Computed values

We ran DFT-HSE06 on In-site Sn (SnIn) (site 4 of 4) in In4AlAsSb4 (#1) (1 out of 12) and found that its calculated max. energy gap near E_F is 0.237 eV and its calculated occupied-unoccupied gap is 0.000 eV.

We ran HSE12 on a neutral Ge-on-Sn antisite (4-fold site) in Sn3Ge2SiN8 (Cm) (28-atom cell) and found that its calculated max. energy gap near E_F is 2.272 eV and its calculated occupied-unoccupied gap is 2.272 eV.

When Hg substituting for Zn in Ag2ZnI4 (Pmn21) (1 in 4) is calculated with evGW0@PBEsol, the calculated max. energy gap near E_F is 3.143 eV and the calculated occupied-unoccupied gap is 3.143 eV.

When a neutral Mn-on-Fe antisite defect (MnFe) in Mn2FeTaO6 (#146) (simulation box of 40 atoms) is calculated with r2SCANh, the calculated max. energy gap near E_F is 1.181 eV, the calculated occupied-unoccupied gap is 1.181 eV, the total spin moment per cell is 21 Bohr magnetons and the largest atomic spin magnetic moment is 4.319 Bohr magnetons.

We ran DD-r2SCANH on In2Ge2O7 (Fd-3m) and found that its calculated max. energy gap near E_F is 4.109 eV and its calculated occupied-unoccupied gap is 4.109 eV. Measurements on In2Ge2O7 (C2/m) find a band gap of 4.43 eV.

When Zn-site Ta (TaZn) in wurtzite ZnSe (x_Ta = 4.17%) is calculated with DFT-HSE06 (remark: doubtful: the cells may differ in a second way, such as a distortion that only some of them made, so their differences needn't come from the stated change), the calculated max. energy gap near E_F is 1.338 eV. In experiments on undoped ZnSe (wurtzite, P63mc), the band gap is 2.83 eV.

We ran r2SCAN+D3(BJ) on HfZr2S6 (#148) and found that its calculated max. energy gap near E_F is 1.217 eV and its calculated occupied-unoccupied gap is 1.217 eV.

When Ge-site Ir (IrGe) (site 1 of 2) in GeS2 (#43) (x_Ir = 16.7%) is calculated with B3LYP, the calculated max. energy gap near E_F is 1.592 eV, the calculated occupied-unoccupied gap is 1.592 eV, the total spin moment per cell is 1 Bohr magnetons and the largest atomic spin magnetic moment is 0.447 Bohr magnetons. Measurements on undoped GeS2 (phase not stated) find a band gap of 3.4 eV.

When Cd-site Be (BeCd) in cadmoselite (CdSe) (x_Be = 12.5%) is calculated with DFT-PBEsol, the calculated max. energy gap near E_F is 0.757 eV and the calculated occupied-unoccupied gap is 0.757 eV. Experimentally, undoped CdSe (P63mc) has a band gap of 1.74 eV (300 K).

When Al-site Sn (SnAl) in AgAlSe2 (#115) (1 out of 8) is calculated with DFT (LDA) (remark: doubtful: the moment doesn't fit the electron count, so bands are partly filled on this k-mesh), the calculated max. energy gap near E_F is 0.594 eV and the calculated occupied-unoccupied gap is 0.000 eV. In the lab, undoped AgAlSe2 (chalcopyrite, I-42d) shows a band gap of 2.55 eV.

When RuAgF6 (#163) is calculated with DFT-HSE06 (remark: doubtful), the calculated max. energy gap near E_F is 2.735 eV.

We ran DFT-HSE06 on a neutral Li-on-Cd antisite in RbLiCdS2 (I-4m2) (25-atom cell) (remark: doubtful: the moment doesn't fit the electron count, so bands are partly filled on this k-mesh) and found that its calculated max. energy gap near E_F is 3.193 eV, its calculated occupied-unoccupied gap is 0.000 eV, its total spin moment per cell is 0.748 Bohr magnetons and its largest atomic spin magnetic moment is 0.057 Bohr magnetons.

When a neutral Al vacancy in AlSCl (P21/m) (48-atom cell) is calculated with rVV10, the calculated max. energy gap near E_F is 1.776 eV and the calculated occupied-unoccupied gap is 0.566 eV.

When Zn-site Ni (NiZn) in zincblende ZnS (#216) (1 out of 16) is calculated with DFT-r2SCAN (remark: doubtful: the run may have ended in a false, metastable or unconverged electronic or spin state), the calculated max. energy gap near E_F is 1.640 eV and the calculated occupied-unoccupied gap is 0.000 eV. Experimentally, undoped ZnS (zinc blende, F-43m) has a band gap of 3.68 eV (direct, bulk).

We ran DFT (LDA) on the neutral Se vacancy (VSe) (next to 1 Cd and 3 Mg) in Mg2Cd2Se3Te (#8) (simulation box of 32 atoms) and found that its calculated max. energy gap near E_F is 1.548 eV and its calculated occupied-unoccupied gap is 1.548 eV.

We ran r2SCAN+D3(BJ) on the neutral Al vacancy (VAl) (5-fold site) in Y4Al4O11 (#6) (simulation box of 38 atoms) and found that its calculated max. energy gap near E_F is 1.994 eV and its calculated occupied-unoccupied gap is 1.214 eV.